Simulation summary

According to rev-vdW-DF2, the reaction MoNBr3* → MoBr3* + N* on Mo/N-terminated β-Mo2N(001) (remark: the barrier may be far too high, as the path may not begin at the reactant's lowest pose; a reactant or product has no intact minimum; further bonds break past the saddle) has a magnitude of the imaginary frequency at the transition state in the rigid-slab approximation of 31 cm-1 and a net QTAIM charge on the adsorbate in the transition state of -1.94 e.

At the rev-vdW-DF2 level, the reaction Pt(MeCp)(CH2)(CH3)2* → Pt(MeCp)(CH3)2* + CH2* on Si-terminated PtSi(011) (axes b < a < c) shows a magnitude of the imaginary frequency at the transition state in the rigid-slab approximation of 100 cm-1 and a net QTAIM charge on the adsorbate in the transition state of -1.74 e.